{"formula": "SrPd3CuB", "sg": "#191", "case": "Fe_Pd, substituted fraction x = 1/18", "xc": "HSE06 hybrid DFT", "density of states within about 0.4 eV of the Fermi level [states/eV per atom]": 0.259, "spin polarisation near the Fermi level [%]": -8.21, "net spin moment of the cell [μB]": 2.008, "largest spin moment on one atom [μB]": 2.691}
{"formula": "Ba2SrRuO6", "sg": "R-3", "case": "Cl substituting for O, 1 in 24", "xc": "DFT (PBEsol)", "remark": "not the ground state", "density of states within about 0.4 eV of the Fermi level [states/eV per atom]": 0.372, "spin polarisation near the Fermi level [%]": 76.23, "net spin moment of the cell [μB]": 8.995, "largest spin moment on one atom [μB]": 1.270}
{"formula": "AgGa6Sn", "sg": "P4/mmm", "case": "Cu substituting for Ag, 1 in 4", "xc": "r2SCAN meta-GGA", "density of states within about 0.4 eV of the Fermi level [states/eV per atom]": 0.348}
{"formula": "U2AsN2", "sg": "P-3m1", "case": "Si substituting for As, 16.7% Si", "xc": "AM05", "density of states within about 0.4 eV of the Fermi level [states/eV per atom]": 1.700, "spin polarisation near the Fermi level [%]": 49.58, "net spin moment of the cell [μB]": 14.22, "largest spin moment on one atom [μB]": 1.229}
{"formula": "Nb5W3", "sg": "#123", "xc": "DFT (PBEsol)", "density of states within about 0.4 eV of the Fermi level [states/eV per atom]": 0.894}
{"formula": "CuAl2-type AgIn2", "xc": "HSE03", "density of states within about 0.4 eV of the Fermi level [states/eV per atom]": 0.349}
{"formula": "Zr10Ti2PdIn3", "sg": "#99", "case": "intermediate pair", "xc": "r2SCAN meta-GGA", "density of states within about 0.4 eV of the Fermi level [states/eV per atom]": 1.062, "interaction energy of the pair (negative for attraction) [eV]": -0.253}
{"formula": "Ca3Ag2Zn2P4", "sg": "#164", "case": "neutral Ag_P (3-fold site), 33-atom simulation cell", "xc": "HSE06 hybrid DFT", "density of states within about 0.4 eV of the Fermi level [states/eV per atom]": 0.186}
{"formula": "YPtAl", "sg": "#62", "xc": "DFT (PBEsol)", "density of states within about 0.4 eV of the Fermi level [states/eV per atom]": 0.548}
{"formula": "YPd6Cu6", "sg": "#12", "case": "Au_Pd (site 3 of 3), substituted fraction x = 1/12", "xc": "HSE06 hybrid DFT", "density of states within about 0.4 eV of the Fermi level [states/eV per atom]": 0.249}
{"formula": "Mg6GaO8", "sg": "#225", "case": "neutral V_O (5-fold site), 30-atom simulation cell", "xc": "vdW-DF-C09", "density of states within about 0.4 eV of the Fermi level [states/eV per atom]": 0.000}
{"formula": "HfIrAl5", "sg": "#123", "xc": "optB88-vdW", "density of states within about 0.4 eV of the Fermi level [states/eV per atom]": 0.333}
{"formula": "ZnV2O4", "sg": "#141", "case": "Mg_Zn, substituted fraction x = 1/4", "xc": "HSE06 hybrid DFT", "remark": "not the ground state", "density of states within about 0.4 eV of the Fermi level [states/eV per atom]": 0.000, "net spin moment of the cell [μB]": 16, "largest spin moment on one atom [μB]": 1.663}
{"formula": "Ba2Pt2InSnGe4", "sg": "#99", "xc": "HSE06 hybrid DFT", "density of states within about 0.4 eV of the Fermi level [states/eV per atom]": 0.293}
{"formula": "Ni4AuS8", "sg": "#216", "case": "In_Au, substituted fraction x = 1/4", "xc": "TM", "density of states within about 0.4 eV of the Fermi level [states/eV per atom]": 0.583}
{"formula": "ScSeS", "sg": "#12", "case": "neutral V_Sc, 36-atom simulation cell", "xc": "DFT (PBEsol)", "density of states within about 0.4 eV of the Fermi level [states/eV per atom]": 0.251}
{"formula": "Ba2Mg3Si4", "sg": "#12", "xc": "DFT (PBEsol)", "density of states within about 0.4 eV of the Fermi level [states/eV per atom]": 0.294}
{"formula": "In2AlTe4", "sg": "#121", "xc": "r²SCAN-L", "remark": "doubtful: it relaxed to a cell whose proportions differ from the given one's by over 8%", "density of states within about 0.4 eV of the Fermi level [states/eV per atom]": 0.333}
{"formula": "Ta3W2N5", "sg": "Amm2", "xc": "vdW-DF-cx", "density of states within about 0.4 eV of the Fermi level [states/eV per atom]": 0.349}
{"formula": "Sr2Zn3Al5", "sg": "#115", "case": "neutral V_Al (site 3 of 4), 30-atom simulation cell", "xc": "DFT (PBEsol)", "remark": "doubtful", "density of states within about 0.4 eV of the Fermi level [states/eV per atom]": 0.390}
{"formula": "V2NbMoTe8", "sg": "#25", "xc": "r²SCAN+rVV10", "density of states within about 0.4 eV of the Fermi level [states/eV per atom]": 0.410, "spin polarisation near the Fermi level [%]": 9.88, "largest spin moment on one atom [μB]": 1.306}
{"formula": "Zr2Nb2C3", "sg": "#166", "case": "neutral V_Zr, 28-atom simulation cell", "xc": "HSE06 hybrid DFT", "density of states within about 0.4 eV of the Fermi level [states/eV per atom]": 0.383}
{"formula": "Zr4Sn2CN", "sg": "P-3m1", "xc": "HISS", "density of states within about 0.4 eV of the Fermi level [states/eV per atom]": 0.316}
{"formula": "Co2Pt", "sg": "#139", "xc": "HSE06 hybrid DFT", "remark": "doubtful: the cells may be in different spin or electronic states, so their differences needn't come from the stated change", "density of states within about 0.4 eV of the Fermi level [states/eV per atom]": 0.395, "spin polarisation near the Fermi level [%]": -37.91, "largest spin moment on one atom [μB]": 2.135}